Simulation summary

Task: estimate the LDA result for CuTi (No. 129) ((001) in-plane biaxial strain of -1.5%).
Answer: density of states within about 0.2 eV of the Fermi level 0.574 states/eV per atom, mean Fermi velocity 4.132 10⁵ m/s, energy relative to the unstrained cell 3.603 meV/atom and mean in-plane stress, positive in tension -2.708 GPa

Q: What does r2SCAN give for In3Ta2 (No. 83)?
A: The density of states within about 0.2 eV of the Fermi level is 0.537 states/eV per atom.

Task: estimate the revPBE result for AuCu2 (P-3m1) (-2% uniaxial strain along [0001]) (remark: without LO-TO splitting).
Answer: highest zone-center phonon 232 cm⁻¹

Task: estimate the PBEsol result for CuPdCo (No. 164).
Answer: volume 12 Å³ per atom